First-principles data

With rev-vdW-DF2 on r²SCAN+rVV10 geometries, we obtain for one Ne atom in amorphous Ga2O3 (at one cell's bottleneck, in a ring of 5 Ga and 5 O atoms, centred 1.47 Å from the nearest atom of the undisturbed glass, closest contact Ne to O 2.34 Å) (remark: not checked against measurements; a learned potential made the glass; bonds of the glass change) a barrier to permeation (highest point of the easiest path through the glass, relative to the free gas) of 2.50 eV and a barrier to diffusion (highest point of the easiest path through the glass, relative to the lowest site) of 1.93 eV. With ωB97X-D3(BJ), we obtain for gaseous Mo(HCOO)Cp(CO)3 a dipole moment of 4.24 D. With r2SCAN meta-GGA, we obtain for Mg on Ga's site in wurtzite GaN [P63mc] (charge -1, C3v symmetry, local vibrational mode: the highest of 2, 2-fold degenerate, in a phonon gap) a share of the mode's kinetic energy (on an N 2.03 Å from the defect's Mg, the highest in share of 3 such) of 0.02, a share of the mode's kinetic energy (on an N 2.03 Å from the defect's Mg, the 2nd highest in share of 3 such) of 0.02 and a share of the mode's kinetic energy (on an N 2.03 Å from the defect's Mg, the 3rd highest in share of 3 such) of 0.02. With r2SCAN meta-GGA, we obtain for the O interstitial near the interfaces of a HfO₂/SiO₂/Si(110) gate stack (0.9 Å into the amorphous SiO2 from interface 3, the second interface of SiO2 with HfO2, bonded to 1 Hf + 1 O + 1 Si at charge 0, bonded to 1 Hf + 1 Si at charge -2) (remark: one site in one model; one charge is only metastable; includes a wider rearrangement of the stack; not converged with the cell's size; the same calculation in HSE06 missed its lab check) a transition level above valence band of Si (0/-2) of -0.63 eV. With HSE06 on r²SCAN+rVV10 geometries, we obtain for a free-standing HfO₂ slab (parent phase: polar orthorhombic Pca21, orientation: (001), cation layers: 6) (polar axis ∥ c, 1 (O → 2 F)/26 Å² on each face, +/− faces defined by as-cut P) (remark: not checked against measurements; the film left that phase as it relaxed, and what it became depends on the search) an excess energy per surface area (mean of both faces, relative to the crystal and free HF and H2O at 0 K) of -0.226 J/m², an energy relative to the bulk monoclinic (P21/c) phase and free HF and H2O at 0 K of 10.8 meV per cation and a vacuum level at the polarization's positive face minus that at its negative face of 0.00 eV. With GGA-PBEsol, we obtain for the band of the Si-N stretch of NH2 bonded to Si (3 modes per cell) at the reacting site before the step N-H* + Hf(NMe2)4 → N-Hf(NMe2)3* + HNMe2 on amorphous Si3N4 with 4.3 NH2 and 4.3 NH per nm² (1.2 nm² cell) (remark: not checked against measurements; one small patch, and a learned potential made the glass) an infrared intensity (per cell, field normal to the surface) of 56 km/mol. Calculations on an O atom (in C2H3O2; bonded to C, and to Al of the surface) of reacted acetic acid (split into C2H3O2 (on Al) and H (on O)) on AlN(0001) with 75% OH and 25% H₂O on the top-layer Al sites (θ = 1.00 nm⁻²) with HSE06 ΔSCF on r²SCAN+rVV10 geometries (remark: its lab check passed, but had no case like this; the slab has an unscreened polarization field; the surface is metastable, as it has a lower form; the slab's own field lowers the top's lines by roughly 0.55 eV against the substrate's; other products may be lower) yield a core-level O 1s binding energy (from the vacuum level of the adsorbate-free surface, calibrated to one measured line) of 537.28 eV. With LAK on r²SCAN geometries, we obtain for a hydroxyl's O at interstitial H (charge +1) in amorphous indium zinc oxide with an atomic In:Zn ratio of 2:1 (remark: such values missed their lab check; a learned potential made the glass; some sites aren't minima in HSE06; some sites include a lasting rearrangement of the glass) a size of the quadrupole coupling C_Q of ¹⁷O (mean over 32 sites) of 5.47 MHz, a size of the quadrupole coupling C_Q of ¹⁷O (lowest of 32 sites) of 3.28 MHz, a size of the quadrupole coupling C_Q of ¹⁷O (highest of 32 sites) of 7.60 MHz, a scatter (1σ) of the size of the quadrupole coupling C_Q of ¹⁷O (over 32 sites) of 0.97 MHz, a size of the quadrupole coupling C_Q of ¹⁷O (mean over the 5 sites where it's bonded to 2 In) of 5.25 MHz and a size of the quadrupole coupling C_Q of ¹⁷O (mean over the 10 sites where it's bonded to 2 In and 1 Zn) of 5.16 MHz. Calculations on the reaction Ni(CH2CHCH2)(Cp)* → Ni(CH2CHCH2)* + (Cp)* on Ni-terminated δ-Ni2Si(100) (axes b < a < c) precovered with 1.9 CH2CHCH2 per nm² (1.05 nm² of surface per periodic cell) with harmonic transition-state theory on r²SCAN+rVV10//rev-vdW-DF2 (remark: the same calculation in rev-vdW-DF2 missed its lab check on clean surfaces' barriers; the layer rearranges into a higher form than its reference, and a lower one may exist; an adsorbate's ring lies on the surface, and has nearly left its metal; may be too fast, as any rise to the separated fragments isn't counted) yield a log10 of the forward rate constant in s⁻¹ (200 °C) of 10.4, a log10 of the forward rate constant in s⁻¹ (300 °C) of 10.9 and a log10 of the forward rate constant in s⁻¹ (400 °C) of 11.2. Calculations on the short-circuited TiN(111)/Pca2_1-Hf₀.₅Zr₀.₅O₂(001)/TiN(111) heterostructure with each electrode terminated by its Ti plane (8-cation-plane film, ordered alloy, TiN (rock salt) strained in-plane to the film, abrupt interfaces, single domain, P referenced to cubic fluorite, W replacing the metal in the electrode's interfacial plane at the top interface, P pointing toward the top interface) with r²SCAN+rVV10 (remark: the same calculation in HSE06 missed its lab check) yield an electron barrier (interface that the polarization points away from) of 0.97 eV, an electron barrier (interface that the polarization points toward) of 1.60 eV, a hole barrier (interface that the polarization points away from) of 3.64 eV and a hole barrier (interface that the polarization points toward) of 3.01 eV. Calculations on a freestanding 1.25-nm-thick (110)-oriented thin film of Al₂Pt [Fm3̄m] (thickness of 6 atomic planes) with PBEsol on rescaled r²SCAN geometries (remark: this method missed its lab check on elements' work functions) yield a work function of 4.61 eV. With ωB97M-V/SMD//B3LYP-D4, we obtain for aqueous-phase rupture of the Si-H bond of the Si model SiH(SiH₃)₂-H by OH⁻ accompanied by N(CH₃)₄⁺ (reactants plus 3 explicit H2O, preformed etchant complex conc. 1 M, associative mechanism) (remark: this method missed its lab check; rough, as its top isn't a saddle) a gas-phase electronic part of the Gibbs energy barrier at 25 °C of 6.6 kJ/mol, a continuum solvation part of the Gibbs energy barrier at 25 °C of 12.9 kJ/mol, a zero-point part of the Gibbs energy barrier at 25 °C of -2.2 kJ/mol and a thermal enthalpy part of the Gibbs energy barrier at 25 °C of 1.5 kJ/mol. With r2SCAN meta-GGA, we obtain for Ru segregated at the Σ7 (321)[1̄11] symmetric tilt grain boundary in fcc Cu (1 solute atom per 0.96 nm²) (remark: not checked against measurements) a free-surface segregation energy from a substitutional site in bulk Cu (negative if bound) (solute at its most stable site on either fracture surface) of -0.04 eV. With binary-encounter-Bethe (BEB) theory on Hartree-Fock orbitals with an ωB97M-V threshold, we obtain for gaseous W(CO)5(thf) (name: pentacarbonyl(tetrahydrofuran)tungsten) (remark: not checked against measurements; its ionization threshold is unsure) a peak total electron-impact ionization cross section of 29.2 Å² and an electron energy at the peak of the ionization cross section of 86 eV. Calculations on SiHCl₃ on the Si-terminated IrSi(011) surface (axes b < a < c) with a precoverage of 7.6 Si per nm² (1.57 nm² of surface per periodic cell) with rev-vdW-DF2 yield a longest Cl-Si bond length within the adsorbate of 2.05 Å and a Si-H bond length within the adsorbate of 1.48 Å. With r²SCAN on HSE06 geometries, we obtain for Ge on Al's site next to Zn on Al's site in α-Al2O3 [R-3c] (charge +1, spin 1/2, about C1 symmetry, nucleus: O with 3 Al at 1.86 to 1.96 Å and 1 Zn at 2.08 Å, with the most spin) a quadrupole coupling eQVzz/h of ¹⁷O of -2.77 MHz and a net spin on the atom (in its Voronoi cell) of 0.183 electrons. Calculations on a Pd substitutional on In (Pd_In) in InSb with DD-RSH-CAM yield a distance from the Pd atom to its nearest neighbour, Sb (charge 0) of 2.59 Å and a displacement of the Pd atom from the lattice site (charge 0) of 0.01 Å. Calculations on a Ni substitutional on Rh (Ni_Rh) in AlRh [Pm3̄m] (chemical potentials bounded by the elemental phases or spontaneous vacancy formation, competing compounds not considered) with optB86b-vdW on r²SCAN geometries (remark: not checked against measurements) yield a solution energy (Rh-rich, Ni from bulk Ni) of 1.03 eV and a solution energy (Al-rich, Ni from bulk Ni) of -0.70 eV. Calculations on Au on Si's site next to Ga on Si's site in diamond cubic Si [Fd-3m] (charge +1, spin 1/2, about Cs symmetry, nucleus: Si with 4 Si at 2.33 to 2.36 Å, 6.14 Å from the atom with the most spin, mean of 2 alike) with PBEsol on HSE06 geometries yield a net spin on the atom (in its Voronoi cell) of 0.026 electrons. With optB86b-vdW, we obtain for SnSSe on ZrSe₂ with the S plane at the interface (S-Sn-Se upward), sliding from AbC AbC to AbC BcA stacking (stacking sequence read from the bottom up, capital letters denote anions, lattice-matched by strain) (remark: not checked against measurements; rough, as the gap is nearly or fully closed) a change in the electrostatic potential step (vacuum above minus below) of -8.3 mV and a switchable 2D polarization (half the magnitude of the change in the vertical dipole per area) of 0.037 pC/m. With PW6B95-D3(BJ)//ωB97X-D3(BJ), we obtain for the product complex of the gas-phase abstraction Ru(C6H6)(chd) + O → Ru(cyclo[CH2CHCHCHCHCH])(C6H6) + OH (triplet; chd: 1,3-cyclohexadiene) (remark: not checked against measurements) an enthalpy at 298 K relative to the separated reactants of -256.2 kJ/mol. Calculations on gaseous RhO(C2H4)2(acac) (acac: acetylacetonate) with PBE0-D3(BJ)//ωB97X-D3(BJ) (remark: the singlet is spin-contaminated, so the true gap may be twice this) yield an energy of the singlet relative to the triplet of 32.1 kJ/mol. Calculations on the reaction Hf(NH3)Cl* → HfCl* + NH3* on Hf/N-terminated HfN(100) with rev-vdW-DF2 (remark: this method missed its lab check; the saddle is mainly another motion than the bond's breaking) yield an activation barrier from the adsorbed reactant of 0.55 eV. With rev-vdW-DF2//r²SCAN+rVV10, we obtain for the reaction SiH2CH3* → SiH(CH3)* + H* (decomposition of an adsorbed fragment; the group's H moves to a surface Ge atom that is bonded to its site, and its Si atom bonds to a surface Ge atom that is bonded to its site) at neighbouring atoms of two dimers in one row (Ge-SiH2CH3 and Ge-H) on otherwise adsorbate-free Ge(001)-(2×1) (cell cross-section 2.56 nm² parallel to the surface) (remark: r2SCAN+rVV10 missed its lab check on barriers; a state with two lone dangling bonds may have a lower, spin-polarized form; the reference surface relaxed to a lower form) an activation barrier of 0.63 eV and a reverse barrier of 0.16 eV. With r²SCAN ΔSCF, we obtain for an N atom (bonded to 1 C at 1.39 Å, 2 Ti at 1.99 to 2.27 Å and 1 Ta at 2.21 Å; bonded to the added C; 1.4 Å outside the electrode's outer plane) at C on O's site (in the electrode's outer plane) in a stack of TiN(001)/a-Ta₂O₅/TiN(001) stack with 5.2 extra O atoms per nm² (remark: atoms' shifts narrowly missed their lab check; one small model of the interface; includes a wider rearrangement of the stack; atoms move off their sites) a core-level N 1s binding energy (from the Fermi level, calibrated to one measured line) of 397.23 eV and a core-level N 1s binding-energy shift (relative to the mean line inside the electrode without the defect) of -0.04 eV. Calculations on one impact of a neutral 25 eV Kr atom on amorphous SiO₂ with 4.1 Si-CH₃ per nm² (normal incidence, trajectory passing 0.98 Å from a H atom 1.2 Å above the top and 1.54 Å from a H atom 1.4 Å above the top, slab at 0 K, depth measured down from the host's highest atom, negative above it) with r²SCAN molecular dynamics (remark: the total energy wasn't well conserved; one trajectory, not a mean; a learned potential made the glass) yield a gain in potential energy (at 1.3 fs) of 0.00 eV, a gain in potential energy (at 10.3 fs) of 0.29 eV, a gain in potential energy (at 19.3 fs) of 1.75 eV, a gain in potential energy (at 28.3 fs) of 4.49 eV, a gain in potential energy (at 35.8 fs) of 6.56 eV and a gain in potential energy (at 38.8 fs) of 7.01 eV. With RPBE//rev-vdW-DF2, we obtain for the surface reaction CH₃CH₂OH_ads → CH₃CHOH_ads + H_ads on Mo(110) with 10.7 × 10¹⁴ cm⁻² of preadsorbed CO (1.12 nm² of surface per periodic cell) (remark: includes a transfer of charge that depends on the cell, and is probably overstated) a reverse activation barrier from the separately adsorbed products of 2.29 eV. With ωB97M-V//r²SCAN+rVV10, we obtain for the reaction Y(NMe2)* + F* + HNMe2(g) → Y(NMe2)2* + HF(g) at a top Y atom (originally bonded to 3 O and 3 F) on Y₂O₃(111) (bixbyite, Ia-3, fluorinated surface, 3.1 F/nm²) (simulation cell with a 1.94 nm² cross-section parallel to the surface) (remark: not checked against measurements; a state may be metastable) a reaction energy of the ligand's uptake of 2.09 eV. Calculations on an O atom (bonded to 2 In and 1 Ga; 3.32 Å from the defect) at an O vacancy holding one H (charge +1; as H on metal; the missing O was bonded to 3 In and 1 Ga; nearest metals In at 2.1 Å, In at 2.1 Å, Ga at 2.4 Å, In at 2.6 Å and In at 3.6 Å) in amorphous In-Ga oxide (In:Ga = 3:1) with LAK on r²SCAN geometries (remark: such values missed their lab check; a learned potential made the glass) yield a quadrupole coupling C_Q of ¹⁷O of 5.42 MHz. With HSE06-D3(BJ)//r²SCAN+rVV10, we obtain for the etch step *In + *AsH2 + HF(g) → *In-F + AsH3(g) (HF turning AsH2 into AsH3; once the site has reacted with 2 HF) on bare InAs(110) slab (computational cell spanning 1.57 nm² in the surface plane) (remark: not checked against measurements; a higher saddle may lie on the way; the saddle covers only a later part of the step; the saddle covers only part of the step) a reverse barrier (from the adsorbed products) of 0.04 eV. Calculations on the ligand transfer O* + TiF4 → O-TiF3* + F*, which hands F to a top Mg atom (originally bonded to 5 O) on clean (100) surface of MgO (simulation cell with a 1.41 nm² cross-section parallel to the surface) with ωB97M-V//r²SCAN+rVV10 (remark: not checked against measurements; a higher saddle may lie on the way; the saddle may be that of another motion) yield an activation barrier (from the adsorbed state) of 2.35 eV, a transition-state energy (relative to the separated reactants) of -0.02 eV and a reverse barrier of 0.00 eV. With r²SCAN+rVV10, we obtain for a surface Ru atom (bonded to 9 Ru, and to N and Zr of the adsorbate; 0.2 Å above the adsorbate-free surface's top heavy atom; one of 2 alike) beside intact adsorbed Zr(NEtMe)4 on bare (0001)-oriented ruthenium surface (θ = 0.63 nm⁻²) a shortest bond length Ru-Ru of 2.64 Å, a longest bond length Ru-Ru of 2.89 Å, a bond length Ru-N (to the adsorbate) of 2.24 Å and a bond length Ru-Zr (to the adsorbate) of 2.83 Å.